Computed values

Compound	Symmetry	System	Functional	Remark	Result
hydroxylated α-Al2O3(0001), with 15.3 bridging OH per nm²	-	reaction O-AlH2(NEtMe2)* + H2O → O-AlH(OH)(NEtMe2)* + H2 (co-reactant's ligand exchange; following O-H* + AlH3(NEtMe2) → O-AlH2(NEtMe2)* + H2; the grafted Al is bonded to one O and one OH of the surface), 1.37 nm² cell	transition-state theory on ωB97M-V//r2SCAN+rVV10	r2SCAN+rVV10 missed its lab check on barriers; other bonds change too	log10 of the reaction rate per free site in s⁻¹ from the gas at 1 Torr and 100 °C 2.2; log10 of the reaction rate per free site in s⁻¹ from the gas at 1 Torr and 200 °C 2.4; log10 of the reaction rate per free site in s⁻¹ from the gas at 1 Torr and 300 °C 2.5; log10 of the reaction rate per free site in s⁻¹ from the gas at 1 Torr and 400 °C 2.6; log10 of the surface reaction rate constant in s⁻¹, starting from the adsorbed state, at 100 °C 3.8; log10 of the surface reaction rate constant in s⁻¹, starting from the adsorbed state, at 200 °C 5.8
sphalerite-type Zn<sub>0.67</sub>Mg<sub>0.33</sub>O with Zr occupying 2.08% of the cation sublattice and compensating vacancies occupying 2.08% of it	-	stress-free, one quasi-random Zn30Mg16ZrO48 cell	r²SCAN	not checked against measurements	energy relative to the wurtzite-type (B4) structure 42.4 meV per formula unit
gaseous SbCl2(OSiMe3)	-	name: dichloro(trimethylsiloxo)antimony	binary-encounter-Bethe (BEB) theory on Hartree-Fock orbitals with an ωB97M-V threshold	this method missed its lab check	σ<sub>max</sub> (total electron-impact ionization) 23.0 Å²
otherwise H-covered 4H-SiC(0001)	-	reaction H(g) + CH3* → CH2* + H2(g) (abstraction by a radical) at a surface Si atom, a neighbouring Si bears H, 0.98 nm² cell	r2SCAN+rVV10	-	q<sub>B</sub>(reacting C, TS) -0.84 e
AlN (aluminium nitride)	F-43m	cleavage fracture on (100) planes, cut between atomic planes 1.09 Å apart, with N outermost on one side and Al on the other	r²SCAN	-	rigid-body separation energy E<sub>sep</sub> at a crack opening of 1.05 Å 7.189 J m-2; rigid-body separation energy E<sub>sep</sub> at a crack opening of 1.4 Å 9.183 J m-2; rigid-body separation energy E<sub>sep</sub> at a crack opening of 1.9 Å 10.412 J m-2; rigid-body separation energy E<sub>sep</sub> at a crack opening of 2.6 Å 11.170 J m-2; rigid-body separation energy E<sub>sep</sub> at a crack opening of 3.6 Å 11.582 J m-2
bare (0001)-oriented β-Si<sub>3</sub>N<sub>4</sub> surface	-	band of the C-H stretch of CH3 bonded to two Si (the 3rd highest in wavenumber of 3 such; one mode per cell) at the reacting site after the step SiMe3(NMe2) → SiMe3* + NMe2*, 1.5 nm² cell	rev-vdW-DF2	the product may have lower forms	average interatomic distance in the bonds that stretch 1.139 Å
sinoite (disilicon dinitride oxide)	-	diffusion of interstitial carbon, path: the lowest for long-range travel, charge 0	r²SCAN	a rival form or path lies close; not checked against measurements	migration volume (positive if pressure raises the barrier) 3.6 Å^3; rate of change of the diffusion barrier with equibiaxial tensile strain in the (001) plane -25 meV/%; slope of the hopping barrier versus tensile strain for uniaxial loading along [100] 1 meV/%
ordered Hf<sub>0.5</sub>Zr<sub>0.5</sub>O<sub>2</sub>	Pc	carbon–scandium defect pair (C<sub>O</sub>–Sc<sub>Hf</sub>), polar orthorhombic phase, Hf and Zr in alternate (001) planes, charge +2, at a 3-fold site of O, C1 symmetry	RPBE at r2SCAN's lattice	-	defect bond length d_C-O (shortest) 1.367 Å
elementary step CH<sub>3</sub>NC(CH)N* → CH<sub>3</sub>NCCH* + N* on the Al/Cu-terminated θ-CuAl<sub>2</sub>(101) surface	-	-	harmonic transition-state theory on rev-vdW-DF2	this method missed its lab check on barriers; the surface itself rearranges	log10 of the forward rate constant in s⁻¹ at 200 °C 2.0; log10 of the forward rate constant in s⁻¹ at 300 °C 4.1; log10 of the forward rate constant in s⁻¹ at 400 °C 5.6; log₁₀(k_−1/s⁻¹), reverse step, per site with θ = 1 for each reacting adsorbate, T = 300 °C 8.2
bilayer of GaSe-type Ga2SSe (Se-Ga-Ga-S from the bottom) on ZrS2 in AbC BccB stacking	-	sites lettered from the bottom, anions in capitals, strained to a common lattice	HSE06 on r2SCAN+rVV10 geometries	not checked against measurements	calculated E<sub>gap</sub> 1.27 eV
freestanding (110)-oriented rutile TiO<sub>2</sub> (P42/mnm) film 6 cation layers thick	-	2×1 cell, bare, doped with 1 Sr for Ti and 1 O vacancy per 38 Å² cell, dopants in the second cation layer	one-shot HSE06 on r2SCAN+rVV10 orbitals and geometries	not checked against measurements; one-shot gaps come out too wide in this compound; the k-mesh can miss a band edge	surface electron affinity on the side of the slab closer to the dopants 4.75 eV; electron affinity χ on the far side of the film 4.41 eV; calculated E<sub>gap</sub> (counting any surface states) 3.95 eV
atomic O adlayer on Ir(100)	-	1.19 nm² cell	rev-vdW-DF2	-	WF at 7.6 per nm² 6.65 eV; mean net charge per adsorbate from Bader analysis, coverage 7.6 per nm² -0.69 e; WF at 10.1 per nm² 7.13 eV; mean net charge per adsorbate from Bader analysis, coverage 10.1 per nm² -0.66 e; WF at 13.4 per nm² 7.54 eV; mean net charge per adsorbate from Bader analysis, coverage 13.4 per nm² -0.63 e